{"formula": "rhombohedral Co6Nb5Ta2", "sg": "R-3m", "case": "single magnesium impurity atom", "xc": "DFT-r2SCAN", "enthalpy of dissolution per Mg atom [eV]": 0.59, "magnesium solution energy E_sol at saturation [eV]": 0.59, "lattice volume change per dissolved magnesium atom [Å³]": -0.6}
{"formula": "rhombohedral Zr3C2", "sg": "R-3m", "case": "single magnesium impurity atom", "xc": "DFT-r2SCAN", "enthalpy of dissolution per Mg atom [eV]": 1.68, "magnesium solution energy E_sol at saturation [eV]": 1.70, "lattice volume change per dissolved magnesium atom [Å³]": -0.4}
{"formula": "cubic SnCoFe2", "sg": "F-43m", "case": "single magnesium impurity atom", "xc": "DFT-r2SCAN", "enthalpy of dissolution per Mg atom [eV]": 0.27, "magnesium solution energy E_sol at saturation [eV]": 0.66, "lattice volume change per dissolved magnesium atom [Å³]": 9.9}
{"formula": "monoclinic GaCo4Fe", "sg": "C2/m", "case": "single magnesium impurity atom", "xc": "DFT-r2SCAN", "enthalpy of dissolution per Mg atom [eV]": 0.16, "magnesium solution energy E_sol at saturation [eV]": 0.32, "lattice volume change per dissolved magnesium atom [Å³]": 2.8}
{"formula": "cubic Co10GeB3", "sg": "Fm-3m", "case": "single magnesium impurity atom", "xc": "DFT-r2SCAN", "enthalpy of dissolution per Mg atom [eV]": 0.20, "magnesium solution energy E_sol at saturation [eV]": 0.63, "lattice volume change per dissolved magnesium atom [Å³]": 3.9}
{"formula": "rock-salt ZrC", "sg": "Fm-3m", "case": "single magnesium impurity atom", "xc": "DFT-r2SCAN", "enthalpy of dissolution per Mg atom [eV]": 2.67, "magnesium solution energy E_sol at saturation [eV]": 2.67, "lattice volume change per dissolved magnesium atom [Å³]": -0.6}
{"formula": "orthorhombic Co6Ge2Si", "sg": "Amm2", "case": "single magnesium impurity atom", "xc": "DFT-r2SCAN", "enthalpy of dissolution per Mg atom [eV]": 0.01, "magnesium solution energy E_sol at saturation [eV]": 0.43, "lattice volume change per dissolved magnesium atom [Å³]": 5.0}
{"formula": "hexagonal Ru3W", "sg": "P63/mmc", "case": "single magnesium impurity atom", "xc": "DFT-r2SCAN", "enthalpy of dissolution per Mg atom [eV]": 0.76, "magnesium solution energy E_sol at saturation [eV]": 1.33, "lattice volume change per dissolved magnesium atom [Å³]": 2.8}